| Crystal | Method | Remark | Result |
|---|---|---|---|
| Cmcm Sr2Ta2O7(010) on Pnma LaCrO3(100) | r²SCAN+rVV10 with HSE06 band edges | - | E$_v$(film) - E$_v$(substrate) -1.78 eV; E$_c$(film) - E$_c$(substrate) -1.83 eV |
| tetragonal CdZnTe$_2$(001) [zincblende (100)]/cubic ZnTe(100) stack, lattice match 2 | r²SCAN+rVV10 with HSE06 band edges | not checked against measurements | E$_v$(film) - E$_v$(substrate) -0.02 eV; E$_c$(film) - E$_c$(substrate) -0.53 eV |
| I4/mmm MoSi2(001) on P42/mnm MoO2(001) | r²SCAN+rVV10 | - | ideal work of separation (W$_{sep}$) 2.74 J m⁻²; shortest interfacial contact distance 1.68 angstrom; Φ(film) − Φ(substrate) 0.19 eV |
| orthorhombic Sb$_2$S$_3$(101) on top of tetragonal In$_2$S$_3$(001) | r²SCAN+rVV10 | - | ideal work of separation (W$_{sep}$) 0.34 J m⁻²; shortest interfacial contact distance 2.56 angstrom; interfacial dipole shift -0.09 eV |
| cubic BaTe(100)/trigonal Pd$_3$P$_2$S$_8$(0001) stack | r²SCAN+rVV10 with HSE06 band edges | - | E$_v$(film) - E$_v$(substrate) 2.10 eV; E$_c$(film) - E$_c$(substrate) 1.62 eV |
| tetragonal Hf$_3$Te$_2$(001) on top of TiO$_2$(100) [P4$_2$/mnm] | r²SCAN+rVV10 | this method failed a lab check: work of separation | ideal work of separation (W$_{sep}$) 0.30 J m⁻² |
| rhombohedral Ga$_2$O$_3$(01$\bar{1}$2) on top of monoclinic InNbO$_4$(010) | r²SCAN+rVV10 | - | ideal work of separation (W$_{sep}$) 2.00 J m⁻²; shortest interfacial contact distance 1.98 angstrom; interfacial dipole shift 0.75 eV |
| orthorhombic Cu$_3$Ge(100) on top of 4H SiC(10$\bar{1}$0) | r²SCAN+rVV10 | this method failed a lab check: work of separation | ideal work of separation (W$_{sep}$) 2.57 J m⁻² |
| Ir(111)/TiO2-terminated SrTiO$_3$(001) stack | r²SCAN+rVV10 | - | interfacial distance 2.15 angstrom |
| tetragonal V$_8$N(100) on top of monoclinic Ga$_2$O$_3$(100) | r²SCAN+rVV10 | this method failed a lab check: work of separation | ideal work of separation (W$_{sep}$) 2.60 J m⁻² |
| Ge(100) covered by TiFe$_2$ | r²SCAN with HSE06 band edges | this method failed its lab check | barrier height Φ$_{Bn}$ 0.42 eV; barrier height Φ$_{Bp}$ 0.23 eV |
| Hf(0001) on Li2O(110) (antifluorite structure) | r²SCAN+rVV10 | this method failed a lab check: a work of adhesion's change between two substrates | separation work 1.67 J m⁻²; work of adhesion (limited to the metal's work of cohesion) 1.67 J m⁻²; wetting angle θ 103 degrees |